| crystal | symmetry | system | functional | remark | result |
|---|---|---|---|---|---|
| carbon (C) | Fd$\bar{3}$m | S$_\text{C}$–Al$_\text{C}$ complex, charge +1, atom: S with 3 C at 1.70 Å and 1 Al at 2.06 Å, part of the defect | r2SCAN ΔSCF | such values missed their lab check, which had only other elements; one k-point can split like atoms by about 0.3 eV | S 2p core-level binding energy shift relative to substitutional S on the C site in charge state +2 -2.89 eV; initial-state contribution to the S 2p core-level shift relative to substitutional S on the C site in charge state +2 -3.02 eV; final-state component of the S 2p CLS (vs. S_C with q = +2) 0.13 eV |
| molybdenite (molybdenum disulphide) | P6$_{3}$/mmc | H$_\text{i}$–V$_\text{S}$ complex, 2H polytype, at the measured lattice, charge +1, atom: S with 3 Mo at 2.39 to 2.41 Å, 4.0 Å from the defect | r2SCAN ΔSCF | such values missed their lab check, which had only other elements; less sure, as charge may have moved towards the hole | S 2p BE shift vs. pristine crystal 0.47 eV; final-state term of the S 2p CLS (referenced to the defect-free bulk) -0.04 eV |
| cubic zinc sulphide | - | Sc$_\text{Zn}$, charge +1, atom: S with 3 Zn at 2.38 Å and 1 Sc at 2.44 Å, 2.4 Å from the defect | HSE06 ΔSCF on r2SCAN geometries | such values missed their lab check, which had only other elements | S 2p BE shift vs. pristine crystal 0.53 eV |
| monoclinic hafnia | P2$_{1}$/c | S$_\text{O}$–F$_\text{O}$ complex, charge -1, on the O site with 3 Hf at 2.04 to 2.14 Å, atom: S with 4 Hf at 2.36 to 2.68 Å, 5 O at 2.56 to 2.99 Å and 1 F at 2.65 Å, part of the defect | HSE06 ΔSCF on r2SCAN geometries | such values missed their lab check, which had only other elements | S 2p core-level binding energy shift relative to substitutional S on the O site in charge state 0 -0.24 eV |
| monolayer MoS$_{2}$ capped with amorphous SiO$_{2}$ | - | S atom (bonded to 3 Mo at 2.37 to 2.38 Å; 2.8 Å from the defect's centre; 1.5 Å into the monolayer MoS2 from the interface) at an S vacancy with added 2 F (charge -1; spin moment 1 μB; 0.7 Å into the monolayer MoS2 from the interface) in a stack | HSE06 ΔSCF on HSE06+D3(BJ) geometries | atoms' shifts narrowly missed their lab check; one small model of the interface; the mean of any spin-split line; includes a wider rearrangement of the stack; atoms move off their sites | S 2p core-level binding-energy shift relative to the mean line inside the defect-free monolayer MoS$_{2}$ -0.35 eV |
| monolayer MoS$_{2}$ capped with amorphous HfO$_{2}$ | - | S atom (bonded to 3 Mo at 2.39 to 2.40 Å; 2.9 Å from the defect's centre; 1.5 Å into the monolayer MoS2 from the interface) at an O vacancy (charge +2; 1.1 Å into the amorphous HfO2 from the interface) in a stack | PBEsol ΔSCF on HSE06+D3(BJ) geometries | atoms' shifts narrowly missed their lab check; one small model of the interface; the defect has rebonded away from its first site | S 2p BE shift vs. the same atom without the defect 0.27 eV; initial-state part of the defect-induced S 2p BE shift (same atom, with vs. without the defect) 0.27 eV; S 2p ΔBE, final-state part (with defect minus without, same atom) 0.00 eV |
| 4H-silicon carbide | - | V$_\text{C}$–S$_\text{C}$ complex, 4H polytype, charge 0, on the C site with 4 Si at 1.88 to 1.90 Å, atom: S with 4 Si at 2.15 to 2.45 Å, part of the defect | r2SCAN ΔSCF | such values missed their lab check, which had only other elements | S 2p core-level binding energy shift relative to substitutional S on the C site in charge state +2 -1.47 eV; initial-state contribution to the S 2p core-level shift relative to substitutional S on the C site in charge state +2 -1.41 eV; final-state component of the S 2p CLS (vs. S_C with q = +2) -0.06 eV |